At the optB88-vdW level, Ga substituting for Si in Mg2SiTe4 (I-42m) (1 in 8) (remark: doubtful: it includes the strain energy of another functional's geometry) shows a substitutional energy of -0.03 eV.

According to r2SCAN+SOC, Ga on the Al site (Ga_Al) (12-fold site) in Al5 Ca1 Rh1 (P4/mmm, tetragonal) (1-in-20 replacement) (remark: doubtful: it includes the strain energy of another functional's geometry) has a substitutional energy of -0.21 eV.

According to HSE06, Mo on the Ti site (Mo_Ti) in Hf1 Sb2 Sc1 Ti2 (I4mm, tetragonal) (1-in-10 replacement) (remark: doubtful: it includes the strain energy of another functional's geometry) has a substitutional energy of 0.31 eV.

According to PBEsol, Ge substituting for Ga in Mn2RhGa (F-43m) (1 in 8) (remark: not the ground state; doubtful) has a substitutional energy of -5.19 eV.

According to HSE06, Ga on the Pb site (Ga_Pb) in lead tetraborate (Pmn21, orthorhombic) (1-in-4 replacement) has a substitutional energy of 1.40 eV.

At the HSE06 level, Ca substituting for Sc in ScInGe2O7 (C2) (1 in 4) shows a substitutional energy of 4.76 eV.

According to PBEsol, Hf on the Ca site (Hf_Ca) in Ca2 Cu3 Mg1 Sn4 (C222, orthorhombic) (1-in-6 replacement) has a substitutional energy of 1.85 eV.

According to HSE06, Co on the Ni site (Co_Ni) (4-fold site) in Ga4 Ir1 Ni3 Y2 (C222, orthorhombic) (1-in-9 replacement) has a substitutional energy of 0.86 eV.

At the WC level, Si on the Ga site (Si_Ga) (site 1 of 4) in ordered Ga0.8Al0.2P0.6As0.4 (R3m, rhombohedral) (1-in-16 replacement) (remark: doubtful: it includes the strain energy of another functional's geometry) shows a substitutional energy of 1.20 eV.

At the r2SCAN+rVV10 level, Ge on the In site (Ge_In) (next to 3 As and 1 P) in ordered In0.4Ga0.6P0.4As0.6 (Cm, monoclinic) (1-in-6 replacement) (remark: doubtful: it includes the strain energy of another functional's geometry) shows a substitutional energy of 1.15 eV.

At the HSE06 level, Ti on the Sc site (Ti_Sc) (14-fold site) in Ag1 Mg4 Sc3 (P4/mmm, tetragonal) (1-in-12 replacement) (remark: doubtful: the cells may be in different spin or electronic states, so their differences needn't come from the stated change) shows a substitutional energy of 0.31 eV.

According to r2SCAN, Mo on the vanadium site (Mo_V) (8-fold site) in As3 C1 V5 (P63/mcm, hexagonal) (1-in-20 replacement) has a substitutional energy of 1.05 eV.

At the WC level, S on the Te site (S_Te) (site 2 of 3) in Cd3 Se1 Te2 (P-4m2, tetragonal) (1-in-8 replacement) (remark: doubtful: it includes the strain energy of another functional's geometry) shows a substitutional energy of -0.62 eV.

At the PET-OMAD-S (machine-learned potential) level, Cu substituting for Pd (site 4 of 4) in YTi2Pd9 (P4/mmm) (1 in 18) shows a substitutional energy of 0.69 eV.

According to PBEsol, Bi on the Pb site (Bi_Pb) (site 1 of 2) in ordered Sr0.5Ca0.5PbTe2 (P2/m, monoclinic) (1-in-8 replacement) (remark: doubtful) has a substitutional energy of 1.49 eV.

According to r2SCAN, Sn on the In site (Sn_In) in LiInSi2O6 pyroxene (1-in-4 replacement) has a substitutional energy of 2.16 eV.